DFT results

Q: What does HSE06 give for LaFe2Si (space group C2/m)?
A: The N(E) within ~0.4 eV of EF is 0.538 states/eV per atom, the spin polarisation in the vicinity of the Fermi level is -45.11 % and the max. atomic spin moment ms is 2.779 μ_B.

Q: What does PBEsol give for tetragonal Sn2Cu5 (space group #123)?
A: The cell volume per atom is 15.3 Å3/atom.

Q: What does PBEsol give for tetragonal ZnCaBa (space group #129)?
A: The intrinsic resistivity at 300 K is 46.8 μΩ-cm.

Q: What does PBEsol give for monoclinic Cs2FrI3Cl6 (space group #12)?
A: The max. Γ phonon freq. (computed cell) is 264.5 cm^-1 and the alloy formation enthalpy from the R-3m parent compounds FrICl2 and CsICl2 is 0.137 meV atom⁻¹.

Task: estimate the MACE-MPA-0+D3(BJ) (machine-learned potential) result for rhombohedral PbAlBHfSe6 (space group #146).
Answer: ΔHf -0.61 eV atom⁻¹

Q: What does v2-sregTM give for tetragonal BiCuOTe (space group #129) (uniaxial [100] strain of +0.75%)?
A: The N(E) within ~0.2 eV of EF is 0.078 states/eV per atom.

Task: estimate the PBEsol result for orthorhombic Pd3CoSi8 (space group #65).
Answer: N(E) within ~0.4 eV of EF 0.252 states/eV per atom

Q: What does HSE12s give for tetragonal Sn3Si7 (space group #119) ((001) biaxial strain, ε∥ = -1.5%, ε⊥ = 0)?
A: The N(E) within ~0.2 eV of EF is 0.087 states/eV per atom, the strain energy is 6.323 meV atom⁻¹ and the average in-plane normal stress (+ tensile, − compressive) is -2.905 GPa.